{"formula": "trigonal CuGaOSe", "sg": "P3m1, #156", "case": "fixed CuGaOTe cell", "xc": "PBE+U", "remark": "doubtful", "average Fermi velocity [10⁵ m/s]": 3.351}
{"formula": "cubic LiBaCl3", "sg": "Pm-3m, #221", "xc": "SevenNet-0+D3(BJ) (machine-learned potential)", "bulk modulus B_0 [GPa]": 39}
{"formula": "hexagonal Ru5Pt", "sg": "P-6m2, #187", "case": "-0.75% (0001) biaxial strain", "xc": "DFT (PBE)", "V/N [A^3/atom]": 14.0}
{"formula": "orthorhombic MnCoPt6", "sg": "Pmm2, #25", "xc": "r2SCAN meta-GGA", "remark": "doubtful: it includes the strain energy of another functional's geometry", "formation energy [eV/atom]": -0.22}
{"formula": "willemite-II Si3N4", "sg": "I-43d, #220", "xc": "vdW-DF-C09", "formation energy [eV/atom]": -1.35, "measured": "Si3N4 (β, P63): formation enthalpy = -827.8 kJ/mol"}
{"formula": "tetragonal Zr2NbN3", "sg": "I4/mmm, #139", "case": "ε = +1.5% along [001], all other strain components zero", "xc": "WC", "DOS near E_F (about ±0.2 eV) [states/eV per atom]": 0.406}
{"formula": "orthorhombic NbTa", "sg": "Cmmm, #65", "xc": "RPBE", "V/N [A^3/atom]": 18.5}
{"formula": "rhombohedral InGa2N3", "sg": "R3, #146", "case": "(0001) biaxial strain, ε_∥ = +2.4%, ε_⊥ = 0", "xc": "GFN1-xTB (tight binding)", "energy relative to the unstrained structure [meV atom⁻¹]": 10.21, "average in-plane stress (tensile positive) [GPa]": 4.538}
{"formula": "trigonal MgMnTe2", "sg": "P-3m1, #164", "xc": "DFT-LDA", "remark": "not the ground state", "magnetic moment per atom [Bohr magnetons per atom]": 1.24}
{"formula": "InVO4-I", "xc": "PBE0", "calculated band gap E_g [eV]": 5.21}
{"formula": "NbW2Mo2Si10", "sg": "Fmmm", "xc": "DFT (PBEsol)", "DOS near E_F (about ±0.4 eV) [states/eV per atom]": 0.214}
{"formula": "rhombohedral Au4SnSb", "sg": "R3, #146", "xc": "RPBE", "DOS near E_F (about ±0.2 eV) [states/eV per atom]": 0.393}
{"formula": "WMoTe4", "sg": "P-6m2", "xc": "GLLB-SC", "conduction-band effective mass [m0]": 0.48}
{"formula": "monoclinic ZnCdO2", "sg": "Cm, #8", "case": "-2% (010) biaxial strain", "xc": "DFT (PBE)", "unit-cell parameter a [angstrom]": 12.30, "lattice constant b [angstrom]": 3.525, "c-axis length [angstrom]": 5.923, "density ρ [g/cm³]": 6.139, "average nearest-neighbor distance [angstrom]": 2.041, "distance from zinc to the closest atom in its first coordination shell [angstrom]": 1.966}
{"formula": "TaTi5C4Si2", "sg": "P-3m1", "xc": "PET-OMat-S (machine-learned potential)", "V/N [A^3/atom]": 12.3}
{"formula": "HgBe2S3", "sg": "P63mc", "xc": "MACE-MPA-0 (machine-learned potential)", "G_H [GPa]": 33.55, "VRH Young's modulus [GPa]": 86.46, "second-order elastic constant C11 [GPa]": 102.8, "second-order elastic constant C12 [GPa]": 42.57, "second-order elastic constant C13 [GPa]": 41.84, "second-order elastic constant C33 [GPa]": 167.8}